HSE06@PBE predicts that HfZrSiGeO8 (I-4m2) has a computed bandgap of 6.85 eV.

DFT-r2SCAN gives a (1 0 0)-oriented ordered InP₀.₄Sb₀.₆ surface (Imm2) (thickness t = 4.4 Å) a mean nearest-neighbour (NN) spacing of 2.592 angstrom, a film thickness t from the outermost nuclear positions of 3.642 angstrom and a smallest interatomic separation of 2.491 angstrom.